| crystal | symmetry | system | method | remark | result |
|---|---|---|---|---|---|
| gas-phase reaction AlMe2(OMe) → AlMe(OMe) + Me | - | - | PBE0-D3(BJ) | - | interatomic distance from aluminum to the carbon atom of the leaving ligand in the reactant 1.952 angstrom; summed Wiberg-Mayer bond order to the departing ligand 0.81; reciprocal of the compliance constant of the bond that breaks 229 N/m; QTAIM charge of the leaving ligand in the reactant -0.76 e; electronic dissociation energy with fragments kept at their geometries in the reactant 384 kJ mol⁻¹ |
| third transition state in the aqueous cleavage of the Ge-Si bond of Ge(SiH3)(OH)2-SiH3 (a cluster model of SiGe) by OH⁻ with N(CH3)4⁺ | - | 3 further explicit waters, etchant at 1 mol/L, its parts already together, associative path; at this point: H transfer | ωB97M-V/SMD//B3LYP-D4 | - | partial charge on the central Ge from IAO population analysis 1.29 e; IAO charge on the leaving Si -0.02 e |
| gaseous Ni(EtCp)H | - | name: (ethylcyclopentadienyl)hydridonickel | binary-encounter-Bethe (BEB) theory on Hartree-Fock orbitals with an ωB97M-V threshold | not checked against measurements; its ionization threshold is unsure; Hartree-Fock's electronic state may differ from DFT's | maximum of the total ionization cross section σ_ion(E) for electron collisions 18.4 Å²; electron energy at the ionization cross section maximum 78 eV |
| GaInZnO4 | R3m | Sc incorporated on the Ga sublattice, ordered model, neutral, 1e20 defects/cm³, averaged over directions | r2SCAN + T-matrix and Boltzmann transport | this method missed its lab check; the real, disordered material conducts heat much less well | lattice thermal conductivity at 300 K with defect scattering from the mass difference only 24.5 W m-1 K-1; LTC at 300 K with the defect modelled solely by changes in interatomic force constants 24.2 W m-1 K-1 |
| bare Ru(0001) | - | Cl atom (bonded to Si, and to Ru of the surface; one of 2 alike) of intact adsorbed Si2Cl6, coverage 0.99 per nm² | r2SCAN ΔSCF on r2SCAN+rVV10 geometries | not checked against measurements; at best metastable, as a reacted form is lower | Cl 2p3/2 XPS chemical shift referenced to Cl bonded to Si in the free Si2Cl6 molecule after addition of the adsorbate-free surface's work function -1.03 eV; Cl 2p3/2 XPS shift due to initial-state effects, relative to Si-bound Cl in Si2Cl6 vapor, after adding the work function of the surface without adsorbate 1.52 eV; Cl 2p3/2 final-state shift (screening part only) vs. Si-bonded Cl in Si2Cl6(g), after adding the adsorbate-free surface work function -2.55 eV |
| amorphous-phase Si4O5N2 | - | one Xe atom, at one cell's lowest site, centred 2.58 Å from the nearest atom of the undisturbed glass, closest contact Xe to O 2.91 Å, at rest | r2SCAN+rVV10 | a learned potential made the glass | Xe Bader charge 0.06 e; Δr_max of the host atoms 0.34 angstrom; glass-network distortion energy ΔE_dist 0.26 eV |
| model SiOCH: methylated a-SiO2, 2.8 Si-CH3 nm⁻², 1.4 OH nm⁻² | - | (1,3-cyclohexadiene)(p-cymene)ruthenium adsorbed on a full inhibitor layer of bis(dimethylamino)dimethylsilane (bound by SiMe2(NMe2)2 + H* → SiC4H12N* + C2H7N; 0.7 per nm²), 1.45 nm² cell | transition-state theory on optB88-vdW//r2SCAN+rVV10 | not checked against measurements; one patch of a glass that a learned potential made; the slab may have a lower form; with estimated vibrations | Arrhenius E_des for intact molecular desorption at 250 °C 1.02 eV; lg(k_des/s⁻¹), molecular desorption, T = 150 °C 6.7; lg(k_des/s⁻¹), molecular desorption, T = 250 °C 9.1; lg(k_des/s⁻¹), molecular desorption, T = 350 °C 10.7 |
| 2-atom copper cluster on the bare (110) surface of rutile TiO2 | - | lowest form found, unreacted with the surface | HSE06+D3(BJ)//r2SCAN+rVV10 | the same calculation in r2SCAN+rVV10 missed its lab check; the program warned about an electronic state; depends on the slab's thickness | energy gain per atom on clustering of isolated adatoms (positive if clustering is favourable) 0.70 eV; E_(N−1) + E1 − EN (adsorbed clusters and isolated adatom) 1.41 eV |
| amorphous indium gallium zinc oxide with an atomic ratio of In:Ga:Zn = 10:1:1 | - | O atom (bonded to 2 In and 1 Ga; 2.94 Å from the defect) at an O vacancy (charge +2; the missing O was bonded to 2 In and 1 Zn; nearest metals In at 2.1 Å, Zn at 2.2 Å, In at 2.6 Å, In at 3.3 Å and In at 3.4 Å) | r²SCAN | not checked against measurements; a learned potential made the glass; without the cell's charged background, about 0.2 eV higher per unit of positive charge; with the core hole its sign may differ | O 1s binding energy shift in the initial-state approximation, relative to the O mean in the pristine film -0.29 eV; initial-state ΔBE(O 1s) vs. the same atom without the defect 0.13 eV |
| gaseous GeHI3 | - | name: triiodogermane | ωB97M-V//ωB97X-D3(BJ) | not checked against measurements | adiabatic ionization energy (AIE) including structural rearrangement of the cation 9.18 eV; adiabatic electron affinity Eea 2.13 eV |
| amorphous Si3N4 with 4.3 NH2 and 4.3 NH per nm² | - | reaction [C5H7O2]* + Mo(CO)6 → [C5H7O2]Mo(CO)5* + CO at a full inhibitor layer of acetylacetone (enol) (bound by Hacac + NH2* → C5H7O2* + NH3; 3.4 per nm²), less one molecule per cell,, 1.16 nm² cell, gas at 10 Pa | transition-state theory on rev-vdW-DF2//r2SCAN+rVV10 | not checked against measurements; an unconfirmed saddle; its edge-sharing tetrahedra may be unusually reactive; one patch of a glass that a learned potential made; the slab has a lower form; with estimated vibrations | log10 of net reaction events per site per second at 150 °C, disregarding competing reactions -9.0; log10 of net reaction events per site per second at 250 °C, disregarding competing reactions -7.3; log10 of net reaction events per site per second at 350 °C, disregarding competing reactions -6.1 |
| HNEtMe adsorbed on bare TiN(100) | - | coverage 0.86 per nm², intact | r2SCAN+rVV10 | - | adsorption-induced deformation energy of the surface 0.09 eV; ΔE_def of the adsorbate 0.09 eV; adsorbate-surface interaction energy relative to the deformed fragments -1.35 eV; non-local van der Waals contribution to the adsorption energy -0.41 eV |
| superlattice of alternating (110) layers of rock-salt MgO and BeO | - | 7 and 1 cation planes in turn, stress-free, space group Pm, pseudocubic axes a ≤ b | DFT-LDA | not checked against measurements | lattice parameter a 4.128 angstrom; b lattice parameter 4.128 angstrom; c lattice parameter 4.175 angstrom; V/Z 17.79 Å3; maximum angular distortion of the unit cell from 90° 0.7 deg |
| the first intermediate in the aqueous cleavage of the Sn-O bond of Sn(OH)3-OSn(OH)3 (a cluster model of SnO2) by F⁻ | - | 6 further explicit waters, etchant at 1 mol/L, a path on which the metal first binds the new group; at this point: with the bond whole and a new group other than water on the metal | ωB97M-V/SMD//B3LYP-D4 | - | Sn-O Wiberg bond order (bond to the leaving group) 0.42; partial charge on the central Sn from IAO population analysis 1.97 e; IAO charge on the leaving O -0.86 e; Sn-F Wiberg bond order (new bond) 0.42 |
| aqueous cleavage of the Ge-O bond of GeH(GeH3)2-OH (a cluster model of germanium) by H2O2 (keeping its O-O bond) | - | 3 further explicit waters, etchant at 1 mol/L, associative path | PBE0-D3(BJ)/SMD//B3LYP-D4 | this method missed its lab check | relative Gibbs energy of the pre-reactive complex (25 °C, separated reactants as zero) 18.5 kJ mol⁻¹; free energy of activation from the separated reactants to the first transition state at 25 °C (Ge–O bond formation with 2 hydrogen transfers) 92.4 kJ mol⁻¹; ΔGIM relative to the sum of the isolated reactants (adduct intermediate, T = 25 °C) 91.7 kJ mol⁻¹; ΔG(TS2, Ge–O cleavage + 2 H transfers) vs. separated reactants at 25 °C 91.7 kJ mol⁻¹; relative Gibbs energy of the post-reaction complex (25 °C, separated reactants as zero) 13.3 kJ mol⁻¹ |
| yttrium-doped wurtzite GaN (8.33% of cation sites) | - | (0001) film at -2% biaxial strain, one quasi-random Ga44Y4N48 cell, single domain | r2SCAN+rVV10 | - | clamped-ion piezoelectric coefficient e33 -0.95 C/m²; internal-strain term of e33 1.73 C/m²; unrelaxed-ion elastic constant C33 454 GPa |
| gaseous InBr3(SMe2) | - | name: tribromo(dimethyl sulfide)indium | ωB97X-D3(BJ) | - | maximum Br-In-S angle 100 deg |
| amorphous indium-zinc oxide (1:5 In:Zn) | - | O atom (bonded to 1 In and 3 Zn at 1.96 to 2.22 Å), defect-free, quenched sample 1 | LAK on r2SCAN geometries | such values missed their lab check; a learned potential made the glass | ¹⁷O quadrupolar coupling constant C_Q 1.31 MHz |
| CHCHCHCH(C)O_ads on molybdenum (111) | - | - | rev-vdW-DF2 | - | sum of net atomic Bader charges over the adsorbate -2.40 e; Δφ on adsorption at 1.2 nm² per adsorbate -0.15 eV; highest unscaled harmonic adsorbate frequency ω_max 2979 cm-1 |
| H-terminated Si(100)-(2×1), one H per surface dimer atom | - | Mo(C6H6)2 adsorbed, 1.18 nm² cell | transition-state theory on rev-vdW-DF2//r2SCAN+rVV10 | not checked against measurements; a structure isn't fully relaxed | Arrhenius E_des for intact molecular desorption at 250 °C 0.46 eV; lg(k_des/s⁻¹), molecular desorption, T = 150 °C 10.8; lg(k_des/s⁻¹), molecular desorption, T = 250 °C 11.9; lg(k_des/s⁻¹), molecular desorption, T = 350 °C 12.6; lg(k_des/s⁻¹), molecular desorption, T = 450 °C 13.1 |
| dissociation of adsorbed SiO into adsorbed O and Si on Si-terminated tetragonal MoSi2(112) | - | - | harmonic transition-state theory on optB88-vdW//rev-vdW-DF2 | the same calculation in rev-vdW-DF2 missed its lab check on barriers; the surface itself rearranges | 200 °C forward rate constant, log10(k/s⁻¹) 4.5; 300 °C forward rate constant, log10(k/s⁻¹) 6.0; 400 °C forward rate constant, log10(k/s⁻¹) 7.0 |
| the gas-phase ion-pair formation e⁻ + GeH3Br → GeH2Br⁺ + H⁻ + e⁻ | - | - | CCSD(T)//ωB97X-D3(BJ) | not checked against measurements | thermochemical reaction threshold ΔE(0 K) 10.66 eV |
| bond scission of adsorbed CH3CNCH3 that gives CH3NCCH2* and H* on copper (111) | - | - | harmonic transition-state theory on optB88-vdW//rev-vdW-DF2 | the same calculation in rev-vdW-DF2 missed its lab check on barriers | 200 °C forward rate constant, log10(k/s⁻¹) -3.1; 300 °C forward rate constant, log10(k/s⁻¹) -0.4; 400 °C forward rate constant, log10(k/s⁻¹) 1.4; base-10 logarithm of the per-site reverse rate constant in s⁻¹ at 300 °C and unit coverages 7.2 |
| gaseous Ni(CO)2(NMe3) | - | name: dicarbonyl(trimethylamine)nickel | binary-encounter-Bethe (BEB) theory on Hartree-Fock orbitals with an ωB97M-V threshold | not checked against measurements; its ionization threshold is unsure; Hartree-Fock's electronic state may differ from DFT's | Maxwellian electron-impact ionization rate coefficient at Te = 2 eV 4.8e-16 m³/s; Maxwellian electron-impact ionization rate coefficient at Te = 3 eV 2.9e-15 m³/s; Maxwellian electron-impact ionization rate coefficient at Te = 5 eV 1.8e-14 m³/s; Maxwellian electron-impact ionization rate coefficient at Te = 10 eV 1e-13 m³/s |